{"compound": "methylated amorphous SiO2 with 2.8 × 10¹⁴ Si-CH3/cm² and 1.4 × 10¹⁴ OH/cm² (SiOCH model)", "system": "reaction O-H* + WF6 → O-WF5* + HF, 1.45 nm² of surface per supercell", "method": "HSE06-D3(BJ)//r²SCAN+rVV10", "remark": "r2SCAN+rVV10 missed its lab check on barriers; one patch of a glass that a learned potential made; the slab may have a lower form", "surface reaction barrier starting from the adsorbed state [eV]": 1.00, "TS energy relative to separated reactants [eV]": 0.43}
{"compound": "HfO2(-111) (monoclinic, hydroxylated, terminal OH 2.3/nm², bridging OH 2.3/nm²)", "system": "band of the bend of OH bonded to Hf (one mode per cell) at the reacting site before the step O-H* + MoO2Cl2 → O-MoO2Cl* + HCl, computational cell 1.3 nm² in area", "method": "PBEsol", "remark": "not checked against measurements", "I_IR per cell (E ⊥ surface) [km/mol]": 16}
{"compound": "gaseous ZrMeF", "system": "name: fluoro(methyl)zirconium", "method": "r²SCAN-D4//ωB97X-D3(BJ)", "remark": "the singlet is spin-contaminated, so the true gap may differ much; a ground state's spin is unsure", "singlet–triplet splitting ΔE_ST (singlet minus triplet, no ZPE) [eV]": 0.09}
{"compound": "diamond (C)", "system": "substitutional Cu atom (Cu_C), charge 0, spin 3/2, about Td symmetry, nucleus: C with 4 C at 1.50 to 1.55 Å, 2.56 Å from the atom with the most spin, mean of 12 alike", "method": "PBEsol on HSE06 geometries", "isotropic ¹³C hyperfine coupling constant [MHz]": -2.03, "anisotropic ¹³C HFC A_aniso (A∥ = A_iso + 2A_aniso) [MHz]": 0.94, "Voronoi atomic spin population ρ [electrons]": 0.017}
{"compound": "the reaction CCCC* → CCC* + C* on PtSi(011)", "method": "non-spin-polarized r²SCAN+rVV10//rev-vdW-DF2", "remark": "the same calculation in rev-vdW-DF2 missed its lab check; these minima needn't be the lowest", "ΔE‡_fwd relative to the local minimum adjoining the TS on the reactant side [eV]": 3.149, "reverse E_a from the product-side minimum next to the TS [eV]": 0.691}
{"compound": "first intermediate in the aqueous cleavage of the Si-N bond of Si(CH3)(NH2)2-NHSiH3 (a cluster model of SiCN) by water", "system": "3 further explicit waters, in pure water, associative path; at this point: adduct", "method": "B3LYP-D4/C-PCM", "Si–N(leaving group) distance [Å]": 1.746, "new Si–O bond length [Å]": 1.766, "entering group–reaction centre–leaving group bond angle [degrees]": 93}
{"compound": "CoSi2", "space_group": "Fm-3m", "system": "free-standing 1.23 nm thick (111) film, 12 atomic layers, both faces Si-terminated and cut 0.77 Å above the next Co layer, with 8.2 N atoms/nm² adsorbed in an ordered layer on the top face, 300 K, current along [10-1]", "method": "PBEsol on rescaled r²SCAN geometries", "remark": "not checked against measurements", "ballistic conductance per width G/W at -0.2 eV relative to the Fermi level [G₀/nm]": 10.7, "ballistic conductance per width G/W at -0.1 eV relative to the Fermi level [G₀/nm]": 10.9, "ballistic conductance per width G/W at +0.1 eV relative to the Fermi level [G₀/nm]": 10.2, "ballistic conductance per width G/W at +0.2 eV relative to the Fermi level [G₀/nm]": 9.07}
{"compound": "low-density a-InGaZnO4 (ρ = 5.24 g/cm³)", "system": "Ga atom (neighbours O at 1.81, 1.82, 1.88 and 1.90 Å; nearest metal Zn at 3.01 Å; 2.41 Å from the defect) at interstitial H (charge +1; as a hydroxyl; nearest metals Ga at 2.4 Å, Zn at 2.7 Å, Zn at 2.9 Å, Zn at 2.9 Å and Ga at 3.1 Å)", "method": "LAK ΔSCF on r²SCAN geometries", "remark": "not checked against measurements; a learned potential made the glass; without the cell's charged background, about 0.2 eV higher per unit of positive charge", "Ga 2p core-level binding energy shift relative to the Ga average in the defect-free film [eV]": 0.18}
{"compound": "reaction 3/2 RhSi(s) + Rh(C2H4)2Cp(g) → 1/2 Rh5Si3(s) + 23/4 C(s) + 13/4 CH4(g)", "method": "rev-vdW-DF2", "remark": "this method missed its lab check, putting depositions too far uphill", "reaction energy (electronic) [eV]": -5.26, "Δ_rG at 200 °C, p_i = 1 bar for every gas [eV]": -6.59, "Δ_rG at 300 °C, p_i = 1 bar for every gas [eV]": -6.85, "Δ_rG at 400 °C, p_i = 1 bar for every gas [eV]": -7.08}
{"compound": "bare tungsten(110)", "system": "HfCl4 adsorbed on a full inhibitor layer of trimethoxy(phenyl)silane (bound by SiPh(OMe)3 → SiC9H13O3* + ½ H2; 1.3 per nm²), 1.48 nm² of surface per supercell", "method": "rev-vdW-DF2//r²SCAN+rVV10", "remark": "not checked against measurements; the inhibitors move aside, over an unknown barrier", "adsorption energy for molecular (undissociated) adsorption, negative if favorable [eV]": -1.33}
{"compound": "gas-phase dissociative electron attachment e⁻ + GeMe(NH2)2 → GeMe(NH2)⁻ + NH2", "method": "ωB97M-V//ωB97X-D3(BJ)", "remark": "not checked against measurements", "thermochemical onset at 0 K [eV]": 1.92}
{"compound": "gaseous 1,4-di-tert-butyl-1,4-diazabutadiene (tBu-dad)", "system": "C atom (bonded to H, N and C; one of 2 alike), free gas-phase molecule", "method": "r²SCAN+rVV10", "C-H bond distance [Å]": 1.10, "C-N bond distance [Å]": 1.27, "length of the C–C bond [Å]": 1.46}
{"compound": "Lu-doped layered hexagonal AlN (33.3% of cation sites, layers held flat)", "system": "film constrained in plane to the (0001) net of the wurtzite phase, equibiaxial strain +2%, alloy modeled by one Al32Lu16N48 SQS", "method": "r²SCAN", "remark": "not checked against measurements", "energy relative to the wz film [meV per formula unit]": 212.0}
{"compound": "aqueous conversion of [Cd(C2H2N3)(H2O)5]⁺ (octahedral, singlet, ligand bound by 1 ring N) to [Cd(C2H3N3)(OH)(H2O)3]⁺ (trigonal bipyramidal, singlet, ligand bound by 1 ring N, protonated at ring N)", "system": "balanced by liquid water; ligand, in any protonation state: 1,2,4-triazole", "method": "PBE0-D3(BJ)/SMD//B3LYP-D4 with no outer waters", "remark": "not checked against measurements", "standard Gibbs free energy change at 25 °C [kJ mol⁻¹]": 13.1}
{"compound": "In-Ga-Zn oxide (amorphous, 1:1:4 metal atomic ratio)", "system": "O atom (bonded to 4 Zn at 1.89 to 2.19 Å), pristine, quenched model 3", "method": "HSE06 on r²SCAN geometries", "remark": "such values missed their lab check; a learned potential made the glass; the sign means little, as η is near 1", "C_Q(¹⁷O) [MHz]": -2.75}
{"compound": "bare W(110) versus amorphous Si3N4 with surface densities of 4.3 nm⁻² NH2 and 4.3 nm⁻² NH", "system": "initial uptake of trichloro(cyclopentadienyl)hafnium after the inhibitor acetic acid (100 Pa; a layer with a one-molecule gap in each cell wherever it stays), precursor partial pressure 10 Pa", "method": "transition-state theory on rev-vdW-DF2//r²SCAN+rVV10 (no better than guessing on published processes)", "remark": "this method missed its lab check on sticking probabilities; first steps on ideal surfaces, not a film's selectivity; one patch of a glass that a learned potential made; the limits are for a further step that takes 1 s or no time; the slab has a lower form; this approach missed its lab check on selectivity; uptake on Si3N4 may be too low; uptake on W(110) is rough", "lower limit of log10 of the uptake-rate ratio W(110)/Si3N4 at 150 °C": -23.7, "lower limit of log10 of the uptake-rate ratio W(110)/Si3N4 at 250 °C": -21.4, "lower limit of log10 of the uptake-rate ratio W(110)/Si3N4 at 350 °C": -19.9, "upper limit of the common logarithm of the uptake rate on W(110) divided by that on Si3N4, 150 °C": -18.3, "upper limit of the common logarithm of the uptake rate on W(110) divided by that on Si3N4, 250 °C": -14.6, "upper limit of the common logarithm of the uptake rate on W(110) divided by that on Si3N4, 350 °C": -12.0}
{"compound": "Ta at the Σ13 (431)[-111] symmetric tilt grain boundary in bcc Mo", "system": "one solute atom per 1.01 nm²", "method": "RPBE", "remark": "only its sign in r2SCAN was checked against measurements", "Rice-Wang embrittlement energy per solute atom, signed negative for embrittlers and positive for cohesion enhancers, solute at its lowest-energy site on either fracture surface [eV]": 0.23}
{"compound": "gaseous Ta(NtBu)F3", "system": "name: (tert-butylimido)trifluorotantalum", "method": "ωB97M-V//ωB97X-D3(BJ)", "N 2p character of the vertically ionized orbital [%]": 53, "Ta 5d character of the vertically ionized orbital [%]": 18, "C 2p character of the vertically ionized orbital [%]": 16, "F 2p character of the vertically ionized orbital [%]": 6, "hole-orbital RMS radius (vertical ionisation) [Å]": 1.7}
{"compound": "vacancy-compensated Ge-doped AlN in the layered hexagonal phase, kept flat, with 18.8% Ge and 6.25% vacancies per cation site", "system": "zero pressure, one Al36Ge9N48 SQS", "method": "r²SCAN+rVV10", "effective CN of Al": 4.4, "average bond length of Al [Å]": 1.931, "effective CN of Ge": 4.2, "average bond length of Ge [Å]": 1.896, "effective CN of N": 4.1, "average bond length of N [Å]": 1.924}
{"compound": "diffusion of the pair of substitutional Cl and a vacancy on Ni sites in bulk CsCl-type NiAl", "method": "PBEsol", "remark": "not checked against measurements", "migration activation energy [eV]": 2.79}
{"compound": "gas-phase reaction Al(OiPr)3 + NH3 → Al(NH2)(OiPr)2 + iPrOH", "method": "ωB97M(2)//PBE0-D3(BJ)", "remark": "not checked against measurements; the saddle lies below the separated products; the reactants first form a complex; the barrier from the reactants' complex may be much higher", "enthalpy of activation at 298 K (one step, relative to separated reactants) [kJ mol⁻¹]": -29.1}
{"compound": "amorphous In-Ga-Zn oxide (In:Ga:Zn = 3:1:1)", "system": "H atom (of a hydroxyl; nearest O at 0.971 and 2.14 Å; its O has Ga at 2.03 Å (which has 6 O), In at 2.18 Å (4 O), In at 2.22 Å (6 O)) at interstitial H (charge -1; as a hydroxyl; nearest metals Ga at 2.3 Å, In at 2.5 Å, In at 2.5 Å, In at 2.8 Å and Ga at 2.9 Å)", "method": "r²SCAN", "remark": "such values missed their lab check, which had only other elements; a learned potential made the glass; it may ionize in a larger cell; metals trap two of the electrons, and in HSE06 such forms are almost never as stable as charge +1; includes a lasting rearrangement of the glass", "²H quadrupole coupling constant C_Q [MHz]": 0.280, "EFG asymmetry parameter η": 0.03}
{"compound": "Cl interstitial in amorphous In-Zn-O (In:Zn = 1:1)", "system": "at a site where it rests at charge -1 as a chloride ion, with Cl bonded to Zn at 2.51 Å, In at 2.58 Å, Zn at 2.70 Å, In at 2.80 Å, In at 2.89 Å, Fermi level at the conduction band minimum, against ½Cl2", "method": "HISS", "remark": "a learned potential made the glass; not checked against measurements; one site in one model", "formation energy of the defect in the -1 charge state [eV]": -1.02}
{"compound": "isolated neutral Na–Ir atom pair", "system": "lowest-energy electronic state found", "method": "scalar-relativistic r²SCAN", "HOMO level at 1.2 Å separation [eV]": -4.27, "HOMO level at 1.3 Å separation [eV]": -4.17, "HOMO level at 1.4 Å separation [eV]": -3.96, "HOMO level at 1.5 Å separation [eV]": -3.82, "HOMO level at 1.6 Å separation [eV]": -4.39, "HOMO level at 1.8 Å separation [eV]": -4.55}